crystal & system & functional & remark & quadrupole coupling constant C_Q of ¹¹⁵In [MHz] & EFG asymmetry parameter η \\
\hline
amorphous-phase InGaZnO$_{4}$ & In atom (bonded to 5 O; 3.19 Å from the defect) at an O vacancy (charge +2; the missing O was bonded to 2 In and 1 Ga; nearest metals In at 2.3 Å, In at 2.5 Å, Ga at 3.0 Å, In at 3.2 Å and Ga at 3.4 Å) & DFT-r2SCAN & such values missed their lab check, which had only other elements; a learned potential made the glass & -225 & 0.78 \\